Simulation summary

Pb2W2S3Se5 (P3m1); LAK; density of states within about 0.4 eV of the Fermi level 0.475 states/eV per atom
HfZr6In (Amm2), uniaxially strained by +1.6% along [001]; mTASK; density of states within about 0.4 eV of the Fermi level 1.024 states/eV per atom
CuIr7 (Fm-3m); LDA; density of states within about 0.4 eV of the Fermi level 1.221 states/eV per atom
CoNiAl12 (P-1), +2.4% uniaxial strain along [001], other dimensions held; HSE06; density of states within about 0.4 eV of the Fermi level 0.301 states/eV per atom
Co3Pb2Al (I4/mmm); r²SCAN; density of states within about 0.4 eV of the Fermi level 0.412 states/eV per atom; spin polarisation near the Fermi level -11.82 %; largest spin moment on one atom 0.998 μB
Ti12HfIn3 (Imm2); GGA-PBEsol; density of states within about 0.4 eV of the Fermi level 1.222 states/eV per atom
In3Ga5C6 (Pm); r²SCAN; density of states within about 0.4 eV of the Fermi level 0.064 states/eV per atom
Zr2TiPd2Si3 (Cmc2_1), at the lattice parameters of Zr2TiCo2Si3; HSE06; density of states within about 0.4 eV of the Fermi level 0.310 states/eV per atom
Zr2VAl3 (R-3m), spins alternating (10-11) planes; HSE06; density of states within about 0.4 eV of the Fermi level 0.442 states/eV per atom; largest spin moment on one atom 1.925 μB
Mg2Hg2Zn3CuS8 (Pm); optB88-vdW; density of states within about 0.4 eV of the Fermi level 0.302 states/eV per atom
AuAsF4 (Pmn21); GGA-PBEsol; density of states within about 0.4 eV of the Fermi level 0.111 states/eV per atom
PtTi (Pnma); HSE06; density of states within about 0.4 eV of the Fermi level 0.419 states/eV per atom
NpNi2Si2 (I4/mmm); r²SCAN (remark: doubtful: the cell isn't fully relaxed); density of states within about 0.4 eV of the Fermi level 1.030 states/eV per atom; spin polarisation near the Fermi level -7.98 %; largest spin moment on one atom 3.604 μB
Co9ZnGa2 (P4/mmm), at p = 12 GPa; GAM; density of states within about 0.4 eV of the Fermi level 1.401 states/eV per atom; spin polarisation near the Fermi level -83.07 %; largest spin moment on one atom 1.671 μB
SnGe3Pb10 (R3m); BLYP; density of states within about 0.4 eV of the Fermi level 0.287 states/eV per atom
Co2Ag2CuNi (C2/m); HSE06; density of states within about 0.4 eV of the Fermi level 0.265 states/eV per atom; spin polarisation near the Fermi level -15.54 %; largest spin moment on one atom 2.212 μB
Sn4S2OSe3Te2 (Pm), (001)-plane biaxial strain: +0.8%; rev-vdW-DF2; density of states within about 0.4 eV of the Fermi level 0.301 states/eV per atom; energy relative to the unstrained cell 1.064 meV/atom; mean in-plane stress, positive in tension 0.830 GPa
W2Pt2S6TeSe (Cm); mTASK; density of states within about 0.4 eV of the Fermi level 0.265 states/eV per atom
In4CuO7 (C2/m), at the lattice parameters of Y4CuO7; GGA-PBEsol; density of states within about 0.4 eV of the Fermi level 0.074 states/eV per atom
GdFeO3-type SrRuO3, +0.75% shear deformation between [100] and [010]; r²SCAN; density of states within about 0.4 eV of the Fermi level 0.836 states/eV per atom; energy relative to the unstrained cell 0.140 meV/atom; shear stress 0.494 GPa
Ba3LaTa4Ir4 (I4mm); r²SCAN; density of states within about 0.4 eV of the Fermi level 0.884 states/eV per atom
Ni4Cu5Sn3 (P3m1); HSE06; density of states within about 0.4 eV of the Fermi level 0.322 states/eV per atom
Ta2Sn3S6Se4 (P3m1), at 1.5 GPa; r2SCAN+rVV10; density of states within about 0.4 eV of the Fermi level 0.256 states/eV per atom
ZrIrSi (Pnma); HSE12s; density of states within about 0.4 eV of the Fermi level 0.436 states/eV per atom